F at an O vacancy near the interface of SiO2 with Si-strained Si0.75Ge0.25(001), 0.4 angstroms inside the SiO2 (amorphous) from interface 1 by HISS (remark: one site in one model; shallow levels aren't counted; its depth differs with its charge) → stable charge with the Fermi level at the VBM of Si0.75Ge0.25 1 e, stable charge with the Fermi level at the CBM of Si0.75Ge0.25 0.00 e